Computed values

| Compound | Case | Functional | Remark | Charge state of lowest formation energy with EF at the silicon valence band edge [e] | Stable charge state at the Si CBM [e] |
|---|---|---|---|---|---|
| interstitial H near the interface of SiO2 on Si(001) under 1.5% biaxial tension | host a-SiO2, depth from interface 1: 5.5 Å, bonded neighbors: 1 O at q = +1, 1 Si at q = -1 | HSE | one site in one model; shallow levels aren't counted | 1 | -1 |